Crystal & Space group & Case & Method & Remark & Result \\
\hline
As1 Br1 Cd2 & #156 & - & PBEsol+D3(BJ) & without LO-TO splitting & ω$_{max}$(Γ) 208 cm^-1 \\
β-lithium sulfate & #14 & -3% uniaxial deformation along [010], cell otherwise fixed & HSE06@PBE & - & computed smallest valence-to-conduction band gap at the same k-point 8.112 eV \\